Q: What does harmonic transition-state theory on r²SCAN+rVV10//rev-vdW-DF2 give for splitting of Rh(CH2CHCH2)(CO)2* into co-products Rh(CH2CHCH2)(CO)* and CO* on the (100) face of rhodium (remark: the same calculation in rev-vdW-DF2 missed its lab check on barriers; it probably has a faster way to split)?
A: The log10 of the forward rate coefficient in s⁻¹ at 200 °C is 12.2, the log10 of the forward rate coefficient in s⁻¹ at 300 °C is 12.5, the log10 of the forward rate coefficient in s⁻¹ at 400 °C is 12.6, the 300 °C reverse rate constant per site at unit coverages, log10(k/s⁻¹) is 9.2 and the reactive sticking coefficient at 300 °C (log10) is 0.0.

Q: What does harmonic transition-state theory on rev-vdW-DF2 give for the reaction Ru(C2H5)(Cp)* → Ru(C2H5)* + (Cp)* on Ru(10-15) (remark: this method missed its lab check on barriers; an adsorbate's ring lies on the surface, and has nearly left its metal)?
A: The log10 of the forward rate coefficient in s⁻¹ at 200 °C is 11.5, the log10 of the forward rate coefficient in s⁻¹ at 300 °C is 11.8 and the log10 of the forward rate coefficient in s⁻¹ at 400 °C is 12.0.

Task: estimate the harmonic transition-state theory on rev-vdW-DF2 result for the surface reaction NH3_ads → NH2_ads + H_ads on Mo(321) with 6.3 × 10¹⁴ cm⁻² of preadsorbed I (simulation cell of 1.11 nm² in the surface plane) (remark: this method missed its lab check on clean surfaces' barriers; the barrier may be too high, as the path starts above the reactants' lowest state; the layer rearranges into a higher form than its reference, and a lower one may exist).
Answer: log10 of the forward rate coefficient in s⁻¹ at 200 °C 2.7, log10 of the forward rate coefficient in s⁻¹ at 300 °C 4.3, log10 of the forward rate coefficient in s⁻¹ at 400 °C 5.4 and 300 °C reverse rate constant per site at unit coverages, log10(k/s⁻¹) -1.7

Q: What does harmonic transition-state theory on optB88-vdW//rev-vdW-DF2 give for the dissociation of Ir(cyclo[C(CHCH3)CHCHCHCH])(CHD)* into Ir(CHD)* and cyclo[C(CHCH3)CHCHCHCH]* on the Ir(211) surface (chd: 1,3-cyclohexadiene) (remark: the same calculation in rev-vdW-DF2 missed its lab check on barriers; an adsorbate's ring lies on the surface, and has nearly left its metal; an earlier saddle may be higher; no saddle, and the path may rise further)?
A: The log10 of the forward rate coefficient in s⁻¹ at 200 °C is 10.2, the log10 of the forward rate coefficient in s⁻¹ at 300 °C is 10.6 and the log10 of the forward rate coefficient in s⁻¹ at 400 °C is 10.9.